First-principles data

With LDA, we obtain for nitrogen (N) (space group P6_3/mmc, No. 194) (+4.5% [11-20] uniaxial strain) a V/N of 18 Å³ per atom. With r²SCAN+D3(BJ), we obtain for ZrPt3S8 (space group P-3m1, No. 164) a mass density of 6.474 g/cm3, an average distance from each atom to its closest neighbor of 2.410 Å, a lattice parameter a of 7.047 Å, a lattice constant c of 5.565 Å and an average of the 6 shortest interatomic distances from the Pt site of 2.400 Å. With SevenNet-l3i5 (machine-learned potential), we obtain for Li4OBrI (space group I4mm, No. 107) (remark: doubtful: it relaxed to a cell whose proportions differ from the given one's by over 8%) a V/N of 19 Å³ per atom. Calculations on LaMnSbO6 (space group P312) (-2% biaxial strain in the (10-10) plane) with LDA yield a net spin moment of 0.3 μ_B/atom. Calculations on Cu2CdGeSSe3 (space group Cm, No. 8) (at 3 GPa) with GGA-PBEsol yield a V/N of 21 Å³ per atom. With r²SCAN, we obtain for Rb2AuCl (space group R3m, No. 160) a V/N of 39 Å³ per atom. Calculations on alpha-zirconium with optB88-vdW yield a near-Fermi-level density of states (DOS, window half-width ≈ 0.2 eV) of 1.142 states/eV per atom, an average Fermi velocity of 2.824 10⁵ m/s, a free-carrier plasma energy averaged over all directions of 3.997 eV, a free-carrier plasma energy in the ab plane of 3.870 eV, an unscreened plasma frequency along c of 4.240 eV and a ρ × λ (directional average) of 13.52 10⁻¹⁶ Ω m². With HSE, we obtain for TiVRu2Si4 (space group P4/mmm) a Voigt–Reuss–Hill shear modulus of 22.74 GPa, a Hill Young's modulus EH of 65.93 GPa, an elastic constant C11 of 288.7 GPa, an elastic constant C12 of 217.7 GPa, an elastic constant C13 of 148.6 GPa and an elastic constant C33 of 356.9 GPa. With HSE, we obtain for La4Pd3O8 (space group I4/mmm, No. 139) (-0.8% equibiaxial strain in (001)) a theoretical energy band gap of 0.0 eV. With r²SCAN+rVV10, we obtain for TiCoZn (space group Cmcm, No. 63) an enthalpy of formation of -0.3 eV atom⁻¹. With LDA, we obtain for TiSnTe4 (space group I-4, No. 82) a V/N of 33 Å³ per atom. With LDA, we obtain for Ga3Al2N2Sb3 (space group I-4m2, No. 119) a near-Fermi-level density of states (DOS, window half-width ≈ 0.2 eV) of 0.333 states/eV per atom.